Simulation summary

NbTe2I2 in C2/m was studied in vdW-DF-cx, where its atomic volume equals 31.8 Å³ per atom. the Ge recoil in GaAs under −1.5% strain was studied in VASP (LDA), where its displacement threshold energy equals 9.16 eV and its barrier for return to the original site equals 0.885 eV. CsScInF7 in Pmma was studied in HSE, where its computed E_g^dir equals 6.74 eV. PdNb2Se6 in C2/m was studied in r2SCAN+rVV10, where its atomic volume equals 22.8 Å³ per atom. TaVO2(PO4)2 in P4/n (ISPIN = 1) was studied in r²SCAN, where its computed E_g^dir equals 2.29 eV. Within PBE0, CsScO2 in P6_3/mmc is found to have a PBE0 band gap of 4.56 eV. Np2Cu4As5 in I4/mmm was studied in r²SCAN, where its abs(P(E_F)) equals 33 %. RbScMo2O8 in P-3m1 was studied in r²SCAN, where its computed E_g^dir equals 4.12 eV. Cu2SiSe3 in C2 was studied in HSE, where its computed E_gap equals 1.30 eV. In experiments on HfSi2 (Cmcm), the density is 8030 kg/m³ (C49). C49 HfSi2 in Cmcm was studied in r²SCAN, where its density equals 8.02 g/cm³, its E_hull (compound itself excluded from the hull) equals 10 meV/atom, its cohesive energy E_c equals 5.79 eV/atom and its density of states at the Fermi energy equals 0.21 per eV per atom. InP:Mg ([Mg] = 2×10¹³ cm⁻³, ε = +0.5%) was studied in VASP (PBEsol), where its BE equals 29.3 meV, its root-mean-square radius √⟨r²⟩ equals 3.40 nm and its temperature at which carriers freeze out equals 39.2 K. Th2Ni6Ru2P in Amm2 was studied in r²SCAN, where its atomic volume equals 14.8 Å³ per atom.